Computed values

Task: estimate the HSE result for tetragonal tin(IV) oxide (SnO2) (space group P42/nmc).
Answer: calculated band-gap energy 2.44 eV
In experiments on SnO2 (rutile, P42/mnm), the band gap is 3.62 eV (298 K).